Simulation summary

Na-for-Hf substitution in amorphous Hf41Si11N48, mean over sites; r2SCAN meta-GGA (remark: not checked against measurements; a learned potential made the glass; only 2 sites gave a value; sites were chosen for an easy hop of the host's atom); hopping barrier to a neighbouring vacant Hf site: 0.35 eV; excess activation energy of vacancy-mediated hopping over Hf's own (hop barrier difference less vacancy binding): -0.89 eV